DFT results

compound, symmetry, system, method, result, lab value
MgPd2, Pnma, -, r2SCAN+rVV10, net magnetization 0.0 μB per atom, -
CdSe, Fm-3m, -, HSE06+D3, calculated Eg^dir 2.12 eV; calculated density 7.26 g cm⁻³, "CdSe (P63mc): band gap 1.8 eV (295 K), density 5760 kg/m³"
MgIn2Te4, I-4, -, r2SCAN+rVV10, minimum optical phonon frequency at q = 0 50 cm^-1; highest zone-centre phonon wavenumber with the longitudinal-optical (LO) correction 272 cm^-1, -
CsPbF3, R3m, -, r2SCAN+rVV10, formation energy per atom -2.5 eV per atom, -
Rb4V2O7, P-3m1, -, DFT (r2SCAN), calculated density 3.63 g cm⁻³; ΔE vs. competing phases 72 meV/atom; cohesive energy 4.87 eV per atom, -
NaCaCuO2, I4mm, "gap: HSE06, wavelength: 589, thickness: 500", "r2SCAN with independent particles and HSE06's gap, at 589 nm", index of refraction at λ = 589 nm (if hν is below the direct bandgap) 2.07; optical birefringence at λ = 589 nm (provided ħω is below the direct bandgap) 0.011, -
ternary skutterudite Ge3Ir2Se3, -, -, r2SCAN+rVV10, calculated energy band gap 1.0 eV, -
Si2Se3Cl2, Amm2, -, rev-vdW-DF2, calculated Eg^dir 1.49 eV, -
YAcCF2, P3m1, -, hybrid DFT (HSE06), calculated energy band gap 1.9 eV, -
YAlGe, Cmcm, -, DFT (r2SCAN), net transport spin polarization along the majority-spin direction 0.0 %; smallest principal plasma frequency 3.38 eV; largest principal plasma frequency 4.76 eV; ρ × λ 21.1 10⁻¹⁶ Ω m²; ρ₀λ in the most favourable transport direction 15.3 10⁻¹⁶ Ω m²; resistivity times electron mean free path along the axis where the product is largest 30.0 10⁻¹⁶ Ω m², -
PbV2O6, R3m, -, DFT (r2SCAN), V/N 13 Å^3/atom, -
AgAuO2, P21/c, temperature: 300, "PET-MAD, anharmonic (SCPH), static frequency at 300 K, on a structure that the potential relaxed and DFT didn't", static-limit frequency of the softest q = 0 optical phonon at 300 K from SCPH with a machine-learned force field 36 cm^-1, -